MgPSe2Br (#12) | PET-OMat-S (machine-learned potential) | formation energy: -0.69 eV/atom
ZnAgCu2 (#123) | MACE-MPA-0 (machine-learned potential) | formation energy: 0.00 eV/atom
ScZrRuIr (F-43m) | HSE06 | formation energy: -1.07 eV/atom
ordered Pt3In0.5Al0.5 (#123) | PBEsol | formation energy: -0.54 eV/atom
ordered Na0.2K0.4Rb0.4F (#12) | rMS-RPBEl (remark: doubtful: it includes the strain energy of another functional's geometry) | formation energy: -2.49 eV/atom
TaNbMoAu (F-43m) | r2SCAN | formation energy: 0.05 eV/atom
BiSbSeTe2 (#12) | r2SCAN+D3(BJ) | formation energy: -0.27 eV/atom
Zn3AsBrCl2 (#6) | PET-OMAD-S (machine-learned potential) | formation energy: -0.73 eV/atom
VMg3O4 (#13) | PBEsol | formation energy: -2.48 eV/atom
Mn2Au3 (#139) | rev-vdW-DF2 (remark: not the ground state; doubtful: it includes the strain energy of another functional's geometry) | formation energy: 0.00 eV/atom
SrBa2Cl6 (#189) | HSE06 | formation energy: -2.70 eV/atom
AuCdAlTe3 (Cm) | SCAN (remark: doubtful: it includes the strain energy of another functional's geometry) | formation energy: -0.38 eV/atom
GaZrSc (#129) | PBEsol | formation energy: -0.42 eV/atom
Al2AuNaSe4 (#82) | PET-MAD-S 1.6 (machine-learned potential) | formation energy: -0.88 eV/atom
Ga5N2AsSb2 (#8) | LDA (remark: doubtful: it includes the strain energy of another functional's geometry) | formation energy: -0.15 eV/atom
Al3Ti6CN2 (#8) | PBEsol | formation energy: -1.11 eV/atom
GeSi5 (#156) | PET-OMAD-S (machine-learned potential) | formation energy: 0.01 eV/atom
RuNi (P-3m1) | MS-B86bl | formation energy: 0.13 eV/atom
ZnMg6O7 (#139) | PBEsol | formation energy: -2.62 eV/atom
NiGaSn (F-43m) | SevenNet-l3i5 (machine-learned potential) | formation energy: -0.25 eV/atom
ordered Cd0.4Zn0.6O (#8) | r2SCAN+rVV10 | formation energy: -1.46 eV/atom
ordered In0.5Ga0.5Se (#160) | r2SCAN+D4 (remark: doubtful: it includes the strain energy of another functional's geometry) | formation energy: -0.65 eV/atom
Zn4TeSe3 (P-43m) | r2SCAN+D3(BJ)-ATM | formation energy: -0.74 eV/atom
IrMoSr (#129) | PET-OMAD-S (machine-learned potential) | formation energy: -0.02 eV/atom
CaRhSn (P4/nmm) | r2SCAN | formation energy: -0.73 eV/atom
Al5P2As2Sb (R3m) | rVV10 | formation energy: -0.45 eV/atom
Al5LaY4 (#123) | r2SCAN+rVV10 | formation energy: -0.45 eV/atom
ZnTi5 (P-6m2) | WC | formation energy: -0.02 eV/atom
LaZnPb (P63mc) | LDA (remark: doubtful: it includes the strain energy of another functional's geometry) | formation energy: -0.46 eV/atom
VTl3S4 (#217) | PBEsol | formation energy: -0.59 eV/atom
Bi3AuCu2Ca6 (#71) | PET-OMat-S (machine-learned potential) | formation energy: -0.58 eV/atom
AlIn3N3As (#8) | HSE06 | formation energy: -0.08 eV/atom